Computed values

## Ti4C2P [Cmcm]
r2SCAN results
real relative permittivity (n² − k²) at 633 nm: 4.9
ε″(633 nm): 15

## TiRh5Si [P4/mmm]
r2SCAN results
real relative permittivity (n² − k²) at 633 nm: 6.8
ε″(633 nm): 24

## Pt2Sb [C2/m]
r2SCAN results
real relative permittivity (n² − k²) at 633 nm: -7.3
ε″(633 nm): 22

## SrPd4Si [Pmma]
r2SCAN results
real relative permittivity (n² − k²) at 633 nm: -4.7
ε″(633 nm): 19